First-principles data

- interstitial O in amorphous In-Ga-Zn oxide (In:Ga:Zn = 1:1:2), at a site where it rests at charge 0 as a peroxide ion, with O bonded to Ga at 2.13 Å, Zn at 2.16 Å, In at 2.22 Å, and O bonded to Ga at 1.91 Å, Zn at 2.10 Å, Zn at 2.11 Å: r²SCAN (remark: a learned potential made the glass; not checked against measurements, and a related check on crystals missed; a single hole may be bound too weakly; one site in one model; includes a lasting rearrangement of the glass) (-2/-1) CTL below the CBM 0.73 eV, (-2/-1) CTL above the VBM 0.55 eV
- Si-terminated IrSi(011) slab (axes b < a < c) carrying adsorbed CH$_3$NH$_2$: r2SCAN+rVV10//rev-vdW-DF2 (remark: the same calculation in rev-vdW-DF2 missed its lab check on binding energies) ΔG$_{ads}$ (harmonic approximation, 200 °C, 10 Pa) -0.54 eV, ΔG$_{ads}$ (harmonic approximation, 300 °C, 10 Pa) -0.30 eV, ΔG$_{ads}$ (harmonic approximation, 400 °C, 10 Pa) -0.05 eV
- perovskite SrHfO3 with 1 Al for Hf and 1 F for O in 8 formula units, lowest arrangement found, stress-free, space group P1, pseudocubic axes a ≤ b ≤ c, single domain at 0 K and fixed strain: LDA (remark: not checked against measurements) secant permittivity along c between ±1 MV/cm 29.9, dielectric polarization induced by a c-axis bias of 1 MV/cm of the stiffer polarity 2.55 μC cm⁻², volumetric energy density stored at a c-axis bias of 1 MV/cm of the stiffer polarity 1.28 J/cm³, induced polarization at 1 MV/cm in the softer direction along the c axis 2.56 μC cm⁻², W$_{st}$ at 1 MV/cm (field along the softer of ±c) 1.28 J/cm³
- a-SiO$_2$ with 4.1 Si-CH$_3$ groups/nm², etch step (*O)3Si(CH3) + HF(g) + HF(g) → (*O)2SiF(CH3) + *OH + HF(g) (HF breaking the Si-O back bond, with a second HF as the proton's relay), surface Si with pre-reaction bonds to O of 1.62, 1.64 and 1.67 Å and to C of 1.85 Å, of which the 1.62 Å one breaks, lateral cell area 1.45 nm²: HSE06-D3(BJ)//r2SCAN+rVV10 (remark: not checked against measurements; a better way to the gas may need less; may include the release of crowding strain; one patch of a glass that a learned potential made; one site of one small amorphous model) desorption energy E$_{des}$ of the volatile product 0.34 eV
- pristine iridium (111) substrate, O atom (bonded to O, and to Ir of the surface; one of 2 alike) of intact adsorbed O3, 0.98 nm⁻² coverage: r2SCAN ΔSCF on r2SCAN+rVV10 geometries (remark: at best metastable, as a reacted form is lower) binding energy E$_b$ of the oxygen 1s level with respect to the Fermi energy after calibration to one experimental line 530.56 eV
- aluminum silicate wet-etch step in which aqueous HF$_2$⁻ cleaves the Al–O bond of the model cluster [Al(OH)$_3$-OSi(OH)$_3$]⁻, 3 extra explicit H2O, [etchant] = 1 M, incoming ligand coordinates to the metal first: r2SCAN-D4/SMD//B3LYP-D4 (remark: this method missed its lab check; the change with temperature is unreliable; continuum solvation is poor at so high a charge; the metal has fewer neighbors than in many solids, so may react far more easily than its film; the metal may hold too few waters; ωB97M-V's barriers on metals are below measured ones; forms with a further bridge, which can be much lower, were left out) log10 of the per-bond transition state theory rate in s⁻¹ at 80 °C in 1 M etchant 5.7
- OH(ads) on O-precovered Mo(110) with an O areal density of 15.2 × 10^14 cm⁻², in-plane cell area 1.12 nm²: rev-vdW-DF2 (remark: the surface itself rearranges) shortest O-Mo distance (adsorbate O, surface Mo) 1.90 Å, internal O-H bond length of the adsorbate 0.98 Å
- gas-phase dissociation NiCp(allyl)⁻ → NiCp + allyl⁻: ωB97M-V//ωB97X-D3(BJ) (remark: not checked against measurements) fragmentation energy at 0 K 2.81 eV